DFT results

trigonal MgHgBeS3 (11-20) surface [P3m1, no. 156], 5.8 Å film by r²SCAN+rVV10 (remark: doubtful: it includes the strain energy of another functional's geometry) -> surface energy 0.5 J/m²
cubic InNiSb (110) surface [F-43m, no. 216], 8.7 Å film by r2SCAN meta-GGA -> surface energy 0.6 J/m²
rhombohedral Ba2AuP (11-20) surface [R3m, no. 160], 9.1 Å film by r2SCAN meta-GGA -> surface energy 0.4 J/m²
cubic IrRhZnSi (110) surface [F-43m, no. 216], 4.2 Å film by DFT (PBEsol) -> surface energy 1.7 J/m²
rhombohedral TlO3Cl (11-20) surface [R3m, no. 160], 6.0 Å film by r2SCAN meta-GGA -> surface energy 0.2 J/m²
PbSn2Se2Te [P3m1], (11-20) surface, 6.5 Å film by HSE06 hybrid DFT -> surface energy 0.3 J/m²
wurtsalt ZnZrN2 (11-20) surface, 4.9 Å film by PET-MAD-S 1.6 (machine-learned potential) -> surface energy 1.7 J/m²
hexagonal Zr2Se (11-20) surface [P6_3/mmc, no. 194], 5.2 Å film by PET-MAD-S 1.6 (machine-learned potential) -> surface energy 1.5 J/m²
B2 AgCd (110) surface, 9.4 Å film by DFT-LDA -> surface energy 1.0 J/m²
orthorhombic HfV2P (100) surface [Cmcm, no. 63], 6.7 Å film by r²SCAN+SOC (remark: doubtful: it includes the strain energy of another functional's geometry) -> surface energy 2.8 J/m²
AgCd2GaO4 [I-42m], (100) surface, 7.7 Å film by DFT (PBEsol) -> surface energy 1.1 J/m²
orthorhombic Ag2Te3 (001) surface [Immm, no. 71], 14.9 Å film by r²SCAN+SOC (remark: doubtful: it includes the strain energy of another functional's geometry) -> surface energy 0.2 J/m²
tetragonal Au5Cu3 (110) surface [P4/mmm, no. 123], 8.0 Å film by HSE06 hybrid DFT (remark: doubtful: it includes the strain energy of another functional's geometry) -> surface energy 1.1 J/m²
tetragonal Pt4PdCu4 (100) surface [I4/mmm, no. 139], 8.0 Å film by HSE06 hybrid DFT (remark: doubtful: it includes the strain energy of another functional's geometry) -> surface energy 2.1 J/m²
orthorhombic AuAl (010) surface [Pnma, no. 62], 5.3 Å film by PET-OMAD-S (machine-learned potential) -> surface energy 1.2 J/m²
MnIr2Al4 [R-3m], (0001) surface, 20.1 Å film by DFT-LDA (remark: doubtful: it includes the strain energy of another functional's geometry) -> surface energy 1.8 J/m²
hexagonal PtPd3 (11-20) surface [P-6m2, no. 187], 5.5 Å film by optB88-vdW (remark: doubtful: it includes the strain energy of another functional's geometry) -> surface energy 2.0 J/m²
orthorhombic GdF3 (100) surface, 9.8 Å film by SevenNet-l3i5 (machine-learned potential) -> surface energy 0.9 J/m²
rhombohedral Ta6Nb (11-20) surface [R-3, no. 148], 12.3 Å film by DFT (PBEsol) -> surface energy 2.9 J/m²
Tl2HSBr [P21/m], (100) surface, 6.0 Å film by DFT (PBEsol) -> surface energy 0.1 J/m²
hexagonal ZrAuCu (11-20) surface [P-6m2, no. 187], 6.7 Å film by EAM (force field) -> surface energy 1.3 J/m²
trigonal MgAgCl3 (10-10) surface [P-31m, no. 162], 17.0 Å film by r2SCAN meta-GGA -> surface energy 0.3 J/m²
hexagonal LaAu2In (11-20) surface [P6_3/mmc, no. 194], 12.0 Å film by BEEF-vdW (remark: doubtful: it includes the strain energy of another functional's geometry) -> surface energy 0.8 J/m²
rhombohedral PtPdNi2 (11-20) surface [R-3m, no. 166], 5.3 Å film by SevenNet-0 (machine-learned potential) -> surface energy 1.9 J/m²